Simulation summary

Compound & Space group & Method & Result & experimental value \\
\hline
Cu6 O3 Sn1 & R-3, rhombohedral & r2SCAN & density 7.78 g/cm³; energy above competing phases 143 meV/atom; cohesive energy 4.09 eV/atom; states at Fermi level 0.19 per eV per atom & - \\
Ca4 Pb3 Tl1 & Im-3m, cubic & PBEsol & density 7.09 g/cm³; energy above competing phases 8 meV/atom; states at Fermi level 0.56 per eV per atom & - \\
Be1 Co2 Fe1 & P4/mmm, tetragonal & r2SCAN & density 7.46 g/cm³; energy above competing phases 44 meV/atom; cohesive energy 4.63 eV/atom; states at Fermi level 0.39 per eV per atom & - \\
As11 Si3 & Pm, monoclinic & r2SCAN+rVV10 & density 4.57 g/cm³; energy above competing phases 30 meV/atom; cohesive energy 3.47 eV/atom & - \\
Al1 Cu4 Zn3 & R-3m, rhombohedral & r2SCAN & density 7.91 g/cm³; energy above competing phases 18 meV/atom; cohesive energy 3.09 eV/atom; states at Fermi level 0.21 per eV per atom & - \\
Ga2 K1 Na1 Te4 & C2/c, monoclinic & r2SCAN+rVV10 & density 4.43 g/cm³; energy above competing phases 28 meV/atom; cohesive energy 3.00 eV/atom & - \\
Se2 Si1 & I-42d, tetragonal & r2SCAN & density 3.89 g/cm³; energy above competing phases 17 meV/atom; cohesive energy 3.75 eV/atom & Se2 Si1 (phase not stated): density = 3.665 g/cm³, cohesive energy = 3.61 eV per atom (heats of formation) \\
N2 Ti1 Zn1 & P3m1, trigonal & PBEsol & density 5.63 g/cm³; energy above competing phases 46 meV/atom & - \\
Nb1 O3 Tl1 & R3m, rhombohedral & r2SCAN & density 8.27 g/cm³; cohesive energy 5.67 eV/atom & - \\
N1 Zr1 & P6$_{3}$/mmc, hexagonal & r2SCAN & density 7.12 g/cm³; energy above competing phases 141 meV/atom; cohesive energy 7.04 eV/atom; states at Fermi level 0.20 per eV per atom & N1 Zr1 (Fm-3m): density = 7.29 g/cm³; N1 Zr1 (cubic, Fm-3m): cohesive energy = 7.51 eV per atom (atomization energy from thermochemical data at 298 K) \\
Al6 Ge1 Sc3 Zn2 & Pmmm, orthorhombic & PBEsol & density 4.18 g/cm³; energy above competing phases 11 meV/atom; states at Fermi level 0.36 per eV per atom & - \\
O7 Ti1 V2 & P1, triclinic & r2SCAN+U & density 3.62 g/cm³; energy above competing phases 53 meV/atom & - \\
Cs3 Ga2 Pt1 Sb3 & P-62m, hexagonal & HSE06+D3 & density 5.93 g/cm³; energy above competing phases 181 meV/atom & - \\
Ni2Al & Fm-3m & PBEsol & density 6.11 g/cm³; energy above competing phases 484 meV/atom; states at Fermi level 0.30 per eV per atom & - \\
Be1 Ga1 Hf1 N3 & Cc, monoclinic & r2SCAN & density 7.47 g/cm³; energy above competing phases 139 meV/atom; cohesive energy 5.71 eV/atom & - \\
Bi1 Cs4 Dy2 Pr1 S7 Se1 & R3m, rhombohedral & r2SCAN & density 5.12 g/cm³; energy above competing phases 11 meV/atom & - \\